Calculations on O replacing N in Li$_4$NH (C2/c, no. 15) (sublattice concentration 1/4) with r2SCAN+D3(BJ) (remark: doubtful: it includes the strain energy of another functional's geometry) yield an energy of substitution of -2.31 eV. Calculations on Nb replacing Ta in a sheet of TaSe$_2$ (sublattice concentration 1/12) with MACE-MPA-0 (machine-learned potential) yield an energy of substitution of -0.26 eV. With PET-OMat-S (machine-learned potential), we obtain for La substituting for Sr in SrCaC2As4 (Pmmm) (1 in 4) an energy of substitution of -0.47 eV. Calculations on O replacing N (site 2 of 3) in LaY$_4$N$_5$ (R-3m, no. 166) (sublattice concentration 1/15) with r²SCAN (remark: doubtful) yield an energy of substitution of -3.39 eV. With GGA-PBEsol, we obtain for Ge replacing Si in α-cristobalite SiO$_2$ (sublattice concentration 1/8) an energy of substitution of 3.68 eV. With PET-OMat-S (machine-learned potential), we obtain for As replacing Ge (site 3 of 3) in ordered Sn$_{0.25}$Ge$_{0.375}$Si$_{0.375}$ (P3m1, no. 156) (sublattice concentration 1/12) an energy of substitution of -0.12 eV. Calculations on Sb replacing Hf in HfSSe (P3m1, no. 156) (sublattice concentration 1/9) with GGA-PBE (remark: doubtful: it includes the strain energy of another functional's geometry) yield an energy of substitution of 4.63 eV. Calculations on Al replacing Pb in TiPb$_2$S$_6$ (P-3m1, no. 164) (sublattice concentration 1/8) with PET-OMat-S+D3(BJ) (machine-learned potential) yield an energy of substitution of -2.06 eV. Calculations on Co replacing Ni in Y$_2$PdNiBi$_2$ (R3m, no. 160) (sublattice concentration 1/4) with GGA-PBE (remark: doubtful: it includes the strain energy of another functional's geometry) yield an energy of substitution of 0.79 eV. Calculations on Y replacing Hf (site 1 of 2) in ordered Hf$_{0.75}$Zr$_{0.25}$O$_2$ (Amm2, no. 38) (sublattice concentration 1/6) with r²SCAN (remark: doubtful) yield an energy of substitution of 2.29 eV. With GGA-PBEsol, we obtain for Sb replacing Hg in ordered Cd$_{0.5}$Hg$_{0.5}$S$_{0.5}$Se$_{0.5}$ (R3m, no. 160) (-1.5% biaxial strain in the (0001) plane (indexed on the ordered cell), 1 in 7) an energy of substitution of 1.47 eV. With GGA-PBE, we obtain for Sc replacing Hf (next to 4 S and 2 Se) in ordered Hf$_{0.75}$Zr$_{0.25}$S$_{1.25}$Se$_{0.75}$ (Cm, no. 8) (sublattice concentration 1/6) (remark: doubtful: it includes the strain energy of another functional's geometry) an energy of substitution of 0.45 eV. With r2SCAN+D3(BJ)-ATM, we obtain for N replacing O (5-fold site) in Ti$_4$O$_5$ (I4/m, no. 87) (sublattice concentration 1/20) (remark: doubtful: it includes the strain energy of another functional's geometry) an energy of substitution of 1.45 eV. Calculations on S replacing Sb in chalcopyrite-type ZnSnSb$_2$ (sublattice concentration 1/16) with DFT-LDA (remark: doubtful: it includes the strain energy of another functional's geometry) yield an energy of substitution of -0.41 eV. With PET-OMat-S (machine-learned potential), we obtain for Zr substituting for Hf in FeB-type HfSi (Pnma) (1 in 16) an energy of substitution of -0.27 eV. Calculations on a substitutional Sb atom in Se (P3$_1$21, no. 152) ((0001)-oriented, in-plane biaxial strain of -1%, 1 of 27 sites doped) with SevenNet-0 (machine-learned potential) (remark: doubtful: it relaxed to a cell whose proportions differ from the given one's by over 8%) yield an energy of substitution of -0.52 eV. With PET-MAD-S 1.6 (machine-learned potential), we obtain for C replacing Se in Bi$_2$Se (I4$_1$/amd, no. 141) (sublattice concentration 1/8) an energy of substitution of 4.05 eV. Calculations on Sb replacing Ge (site 1 of 2) in ordered GeS$_{0.5}$Te$_{0.5}$ (Cm, no. 8) (sublattice concentration 1/18) with AM05 (remark: doubtful: it includes the strain energy of another functional's geometry) yield an energy of substitution of 0.58 eV. With rSCAN, we obtain for Co replacing Fe in NaFeAs (P4/nmm, no. 129) (sublattice concentration 1/8) (remark: doubtful: it includes the strain energy of another functional's geometry) an energy of substitution of -0.69 eV. Calculations on vanadium replacing W (next to 1 Se and 5 Te) in WSeTe (Cm, no. 8) (sublattice concentration 1/8) with PBE+D3(BJ) yield an energy of substitution of -0.40 eV. Calculations on Sb replacing Ge in A15 Nb$_3$Ge (Pm-3n, no. 223) (sublattice concentration 1/8) with PET-OMat-S (machine-learned potential) yield an energy of substitution of 0.18 eV. With PW91, we obtain for Pd replacing Li (site 1 of 2) in ordered LiTa$_{0.5}$Nb$_{0.5}$O$_3$ (R3, no. 146) (sublattice concentration 1/8) (remark: doubtful: it includes the strain energy of another functional's geometry) an energy of substitution of 5.32 eV. Calculations on Ge replacing Al (site 3 of 3) in ZrAl$_3$ (C2/m, no. 12) (sublattice concentration 1/24) with GGA-PBEsol yield an energy of substitution of 0.06 eV. Calculations on Li replacing Cd in wurtzite CdS (sublattice concentration 1/18) with PET-OMat-S (machine-learned potential) yield an energy of substitution of -0.54 eV. With GGA-PBE, we obtain for N substituting for C (site 3 of 6) in ZrNb3Si2C6 (P3m1) (1 in 18) an energy of substitution of -1.00 eV. With MACE-MPA-0+D3(BJ) (machine-learned potential), we obtain for Te replacing I in ordered Cd$_{0.5}$Hg$_{0.5}$BrI (P-4m2, no. 115) (sublattice concentration 1/8) an energy of substitution of 1.77 eV. With optB88-vdW, we obtain for Al replacing Ti in 1T-TiSe$_2$ (sublattice concentration 1/9) (remark: doubtful: it includes the strain energy of another functional's geometry) an energy of substitution of 1.54 eV. Calculations on S replacing F in fluorite CaF$_2$ (sublattice concentration 1/32) with r2SCAN+rVV10 yield an energy of substitution of 7.63 eV. With WC, we obtain for Al replacing Si in willemite-II Si$_3$N$_4$ (I-43d, no. 220) (sublattice concentration 1/12) (remark: doubtful: it includes the strain energy of another functional's geometry) an energy of substitution of 1.06 eV. Calculations on As replacing Ge in B20 RhGe (sublattice concentration 1/16) with GGA-PBEsol yield an energy of substitution of 0.65 eV. Calculations on Pt substituting for Cu in theta-CuGa2 (P4/mmm) (1 in 8) with GGA-PBE (remark: doubtful: it includes the strain energy of another functional's geometry) yield an energy of substitution of -1.22 eV. Calculations on P replacing C (site 1 of 2) in SiC (Cmc2$_1$, no. 36) ((11-20)-oriented, in-plane biaxial strain of +2%, 1 of 16 sites doped) with PET-OMAD-S+D3(BJ) (machine-learned potential) yield an energy of substitution of 1.16 eV.